First-principles data

Crystal; Symmetry; Method; Result
GeSb₂Se₆; C2/c, monoclinic; r2SCAN+rVV10; energy of formation -0.25 eV/atom
HfTi2O6; Pbcn; r²SCAN; calculated band gap 3.62 eV